First-principles data

clean (111) facet of Cu, reaction SiH3(NiPr2) → SiH2(NiPr2)* + H* (SiH3(NiPr2) = (diisopropylamino)silane) at a full inhibitor layer of butanethiol (bound by BuSH → C4H9S* + ½ H2; 6.1 per nm²), less one molecule per cell,, 1.48 nm² cell
functional: r2SCAN+rVV10
reacting Si-H distance at the transition state: 1.93 Å
reacting Si-Cu distance at the transition state: 2.30 Å
reacting H-Cu distance at the transition state: 1.61 Å